FeCu7 [Fm-3m]; DFT-HSE06 (remark: not the ground state); computed band gap: 0.00 eV
Sc3Ag2In [P4/mmm]; DFT-r2SCAN; computed band gap: 0.00 eV
Ti4PtS10 [C2/m], +3% biaxial strain in the (001) plane; DFT-HSE06; computed band gap: 0.94 eV
wurtz-kesterite ZnAg2SiS4, under uniaxial strain of +3% in the [010] direction, other dimensions fixed; DFT-PBEsol; computed band gap: 1.59 eV; vs experiment: unstrained ZnAg2SiS4 (Pc): optical gap = 3.28 eV